crystal & space group & case & theory & remark & result \\
\hline
MgYAg2 & #123 & - & r2SCAN meta-GGA & - & density of states within about 0.4 eV of the Fermi energy 0.545 states/eV per atom; Hill shear modulus 27.28 GPa; VRH Young's modulus 72.08 GPa; stiffness matrix element C11 86.12 GPa; stiffness matrix element C12 53.23 GPa; stiffness matrix element C13 56.50 GPa \\
Zr3Ni4Si4 & #71 & Zr-site Hf (12-fold site), site fraction 1/9 & HSE06 hybrid DFT & - & density of states within about 0.4 eV of the Fermi energy 0.259 states/eV per atom \\
MgZr3Sc3Sn & #6 & - & DFT-LDA & - & density of states within about 0.4 eV of the Fermi energy 1.290 states/eV per atom \\
Ag8Al & #139 & - & DFT (PBEsol) & - & density of states within about 0.4 eV of the Fermi energy 0.282 states/eV per atom \\
Rh2O3(II)-type iron(III) oxide & - & Fe-site Sn, site fraction 1/16 & DFT (PBEsol) & doubtful: the cell isn't fully relaxed & density of states within about 0.4 eV of the Fermi energy 0.784 states/eV per atom; spin polarization near the Fermi level -69.06 %; M_tot per cell 21.97 Bohr magnetons; largest on-site spin moment 3.546 Bohr magnetons \\
Ca3Au8Sn3 & P-1 & neutral O interstitial, 28-atom cell & r2SCAN meta-GGA & - & density of states within about 0.4 eV of the Fermi energy 0.339 states/eV per atom \\
WRu4Al3 & #139 & - & HSE06 hybrid DFT & - & density of states within about 0.4 eV of the Fermi energy 0.218 states/eV per atom \\
HfCrAl4 & #51 & Hf-site Sc, 25% Sc doping & r2SCAN meta-GGA & - & density of states within about 0.4 eV of the Fermi energy 0.420 states/eV per atom; spin polarization near the Fermi level -33.66 %; M_tot per cell 7.452 Bohr magnetons; largest on-site spin moment 2.354 Bohr magnetons \\
La4GeAs2 & I-42d & Sb substituting for As, 1 in 8 & r2SCAN meta-GGA & - & density of states within about 0.4 eV of the Fermi energy 0.804 states/eV per atom \\
La3YSb4 & #65 & - & optPBE-vdW & - & density of states within about 0.4 eV of the Fermi energy 0.171 states/eV per atom \\
Nb5Se4 & #87 & Nb-site vanadium (7-fold site), site fraction 1/15 & HSE06 hybrid DFT & - & density of states within about 0.4 eV of the Fermi energy 0.415 states/eV per atom \\
Np2NSb & R-3m & C substituting for N, 25% C & DFT (PBEsol) & - & density of states within about 0.4 eV of the Fermi energy 2.407 states/eV per atom; spin polarization near the Fermi level 69.99 %; M_tot per cell 28.63 Bohr magnetons; largest on-site spin moment 2.864 Bohr magnetons \\
WTi2VO8 & #65 & - & mBEEF & not the ground state & density of states within about 0.4 eV of the Fermi energy 0.329 states/eV per atom; spin polarization near the Fermi level 65.99 %; largest on-site spin moment 2.190 Bohr magnetons \\
W3Mo3Ni2 & #99 & neutral vacant W site (next to 4 Mo, 4 Ni and 4 W), 32-atom supercell & HSE06 hybrid DFT & - & density of states within about 0.4 eV of the Fermi energy 0.677 states/eV per atom \\
CeMnNi4 & #216 & - & r2SCAN meta-GGA & - & density of states within about 0.4 eV of the Fermi energy 0.782 states/eV per atom; spin polarization near the Fermi level -47.03 %; largest on-site spin moment 4.031 Bohr magnetons \\
Cr3Si-type trimolybdenum silicide & - & Mo-site Hf, 16.7% Hf doping & WC & - & density of states within about 0.4 eV of the Fermi energy 0.472 states/eV per atom \\